Computed values

SbNbSe4 [Cmmm]
functional: GGA-PBEsol
volume: 26.2 Å³ per atom

NbMoCN [P3m1], +2.4% biaxial strain in the (0001) plane, other dimensions held
functional: PET-MAD-S 1.6 (machine-learned potential)
energy relative to the unstrained cell: 25.60 meV/atom
mean in-plane stress, positive in tension: 15.07 GPa

HfTiNb2C2N2 [P3m1], +1% uniaxial strain along [11-20]
functional: r²SCAN
mean transverse strain: -0.209 %

Li6In5Ga [P3m1]
functional: SevenNet-0 (machine-learned potential)
formation energy: -0.27 eV per atom

AgIn intermetallic [C2/m], +3% biaxial strain in the (001) plane, other dimensions held
functional: r2SCAN+SOC
density of states within about 0.2 eV of the Fermi level: 0.314 states/eV per atom
mean Fermi velocity: 12.13 10⁵ m/s
energy relative to the unstrained cell: 14.52 meV/atom
mean in-plane stress, positive in tension: 3.378 GPa

Ag2PdGeO4 [I-4m2]
functional: GGA-PBEsol
density: 7.931 g/cm³
mean distance to the nearest neighbour: 2.024 Å
lattice constant a: 4.538 Å
lattice constant c: 9.331 Å
mean distance from the Ge site to its 2 nearest neighbours: 1.791 Å

ScInO3 (scandium indium oxide) [R32]
functional: GGA-PBEsol
formation energy: -2.62 eV per atom

La2FeAlO6 (lanthanum iron aluminum oxide) [Fm-3m], at 7.5 GPa
functional: GGA-PBEsol
net magnetic moment: 0.10 μB per atom

chalcopyrite AgAlSe2 [I-42d], +1.5% biaxial strain in the (110) plane
functional: PET-MAD-S 1.6 (machine-learned potential)
energy relative to the unstrained cell: 3.018 meV/atom
mean in-plane stress, positive in tension: 1.300 GPa

CrFeRh4Ge2 (chromium iron rhodium germanide) [R-3m]
functional: PET-OMat-S (machine-learned potential)
formation energy: -0.27 eV per atom

Li2NbBiO6 (lithium niobium bismuth oxide) [R3]
functional: HSE06@PBE
calculated smallest direct gap: 2.862 eV

NbAl2 intermetallic [Fm-3m]
functional: revPBE
density of states within about 0.2 eV of the Fermi level: 1.120 states/eV per atom